Computed values

formula	space group	theory	remark	result
PbSi4CGe4	R3m	LDA	-	formation energy from the elements 0.4 eV per atom
sodium lithium bromide (Na$_3$LiBr$_4$)	P$\bar{4}$3m	PW91	without LO-TO splitting	maximum zone-center phonon frequency (no LO-TO splitting) 273 cm^-1